Compound & Space group & System & Theory & Remark & Result \\
\hline
KRhO$_{2}$ & R$\bar{3}$m & - & HSE & - & unit-cell edge length a 3.173 Å; cell parameter along the c axis 17.24 Å \\
La2ZnGa2 & C2/m & - & SevenNet-0 (machine-learned potential) & - & lowest ω$_{opt}$(Γ) (< 0 if imaginary) 33.95 cm^-1 \\
MoRuGe$_{2}$ & P2$_{1}$ & - & GGA-PBEsol & - & mean atomic volume 15 Å^3/atom \\
Cu$_{2}$HfAs$_{2}$ & P$\bar{3}$m1 & - & HSE & - & density of states N(E) averaged over approximately E$_{F}$ ± 0.4 eV 0.108 states/eV per atom \\
ScCoAl$_{5}$ & P4/mmm & Au$_{\mathrm{Co}}$ defect, 1 in 4 & r²SCAN & - & density of states N(E) averaged over approximately E$_{F}$ ± 0.4 eV 0.296 states/eV per atom \\
Pd2TeSe6 & P-31m & (0001) surface, 4.8 Å film & HISS & - & E$_{vac}$ − E$_{VBM}$ 5.9 eV \\
CrTi3C3N & Cm & neutral N vacancy, 32-atom cell, from the pure elements & GGA-PBEsol & - & E$_{form}$ 1.3 eV \\
LiScTi$_{2}$O$_{6}$ & Pmc2$_{1}$ & neutral V$_{\mathrm{Li}}$ defect, 40-atom cell, from the pure elements & vdW-DF-cx & doubtful: it includes the strain energy of another functional's geometry & E$_{form}$ 5.1 eV \\
BaCaZnIn & F$\bar{4}$3m & Hf$_{\mathrm{Ca}}$ defect, 1 in 8 & PET-OMat-S (machine-learned potential) & - & substitutional energy 1.6 eV \\
thortveitite (Sc2Si2O7) & C2/m & Rh substituting for Sc, 1 in 8 & HSE & doubtful: it includes the strain energy of another functional's geometry & substitutional energy 8.2 eV \\
La6NbO12 & R-3 & Se substituting for O (next to 4 La), 8.33% Se & HSE & - & density of states N(E) averaged over approximately E$_{F}$ ± 0.4 eV 0.135 states/eV per atom \\
Ag7Al & P4/mmm & neutral Al vacancy, 32-atom cell & HISS & - & density of states N(E) averaged over approximately E$_{F}$ ± 0.4 eV 0.243 states/eV per atom \\